Ni2AgSi (P4/mmm) by HSE06 → theoretical E$_{gap}$ 0.00 eV
InSn (I4$_1$/amd) by HSE06 → theoretical E$_{gap}$ 0.00 eV; vs measured: InSn (phase not stated): band gap 0 eV (a metal, no gap)
Ta5W (P4/mmm), (110) surface, 6.9 Å film by HISS → theoretical E$_{gap}$ 0.00 eV
Hf2Au3 (P4/nmm), (001) surface, 14.9 Å film by PBEsol → theoretical E$_{gap}$ 0.00 eV
SrRhGa (P4/nmm), (101) surface, 7.5 Å film by HSE06 → theoretical E$_{gap}$ 0.00 eV
Ba$_3$O$_8$Sr$_3$Zr (C2/m) by evGW0@PBEsol → theoretical E$_{gap}$ 4.62 eV
Pd$_6$SiZn(100) surface (I4/mmm), 6.1-Å-thick slab by HSE03 → theoretical E$_{gap}$ 0.00 eV
FeGa$_3$Mg$_2$(10$\bar{1}$0) surface (P6$_3$/mmc), 9.0-Å-thick slab by LDA → theoretical E$_{gap}$ 0.00 eV
Co$_2$Ni$_5$Pd$_2$ (C2/m) by r²SCAN+rVV10 → theoretical E$_{gap}$ 0.00 eV
CsMo$_3$S$_3$(0001) surface (P6$_3$/m), 4.4-Å-thick slab by HISS+SOC → theoretical E$_{gap}$ 0.73 eV
NaORb (P4/nmm) by HSE06 → theoretical E$_{gap}$ 3.60 eV
vacancy-ordered double perovskite Cs2SnBr6 (Fm-3m), (111) surface, 18.7 Å film by PBE0@PBE → theoretical E$_{gap}$ 3.36 eV
Cd$_2$Mn$_3$Sc$_2$Zn$_2$ (Fmm2) by LDA → theoretical E$_{gap}$ 0.00 eV
Rh$_8$V, (100) surface slab, approximately 8 Å thick, {110} in cubic notation, with cobalt replacing the outermost rhodium by r²SCAN (remark: doubtful) → theoretical E$_{gap}$ 0.00 eV
Nb$_2$RuV$_3$ (Cmmm) by LAK → theoretical E$_{gap}$ 0.00 eV
N$_5$Sc$_4$Y(100) surface (I4/m), 7.2-Å-thick slab by LDA → theoretical E$_{gap}$ 0.62 eV